Calculated properties

We ran r2SCAN+rVV10 on the short-circuited TiN(111)/wz-Al₀.₆₇Sc₀.₃₃N(0001)/TiN(111) heterostructure with each electrode terminated by its Ti plane (8 cation planes thick, ordered alloy with zigzag chains of the rarer cation, rock-salt TiN strained to fit the film, abrupt single-domain model, with W in place of the metal of the electrode's first plane at its top interface, at the top electrode) (remark: this method missed its lab check; the electrode is strained by up to 5.6%; an electrode reconstructed; includes any change in the interface's bonding) and found that its ΔφBn on switching P from pointing toward the electrode to pointing away from it is -0.71 eV and its effective screening length of the metal–ferroelectric interface is -0.028 Å.